Computed values

## K2TeCl4 (space group I4/mmm, tetragonal)
PBE0 results
atomic volume: 33 A^3/atom